Simulation summary

[PBE+D3(BJ)] V2Hf3Se10 (P-3m1), +3% biaxial strain in the (0001) plane, other dimensions held (remark: doubtful): near-Fermi-level density of states (DOS, window half-width ≈ 0.4 eV) = 0.586 states/eV per atom, maximum site-projected spin moment = 0.000 μB, strain energy per atom = 45.91 meV per atom, spin polarisation of the electronic states near the Fermi level = 69.94 %
[optB88-vdW] La-123 (LaBCO), -2% uniaxial strain along [001] (remark: doubtful): near-Fermi-level density of states (DOS, window half-width ≈ 0.4 eV) = 0.394 states/eV per atom
[r2SCAN] Mo3RuSi8 (Cmmm), -2% uniaxial strain along [010]: near-Fermi-level density of states (DOS, window half-width ≈ 0.4 eV) = 0.274 states/eV per atom
[LDA] VWS3Te (Pmn21) (remark: doubtful): near-Fermi-level density of states (DOS, window half-width ≈ 0.4 eV) = 0.490 states/eV per atom